Computed values

| Compound | Space group | System | Method | Remark | Result |
|---|---|---|---|---|---|
| SiClN(CH3)2 adsorbed on Si-terminated TiSi2(111) (Strukturbericht C54) | - | - | optB88-vdW//rev-vdW-DF2 | the same calculation in rev-vdW-DF2 missed its lab check | formation energy relative to CH4(g), NH3(g), SiH4(g), HCl(g) and H2(g) -0.20 eV |
| diamond cubic Si | Fd-3m | Sn on Si's site next to a vacancy of Si, charge 0, spin 1, about D3d symmetry, nucleus: Si with 3 Si at 2.35 to 2.40 Å and 1 Sn at 2.86 Å, with the most spin, mean of 6 alike | r2SCAN on HSE06 geometries | the ground state is unsure; the isotropic part lacks core polarization | ²⁹Si a_iso -75.1 MHz; axial spin-dipolar term b of the ²⁹Si A-tensor (A∥ = a_iso + 2b) -10.6 MHz |